HISS gives MnP-type PdSi in Pnma a calculated band gap of 0.00 eV. In experiments on it, the band gap is 0 eV (B31, a metal, no gap).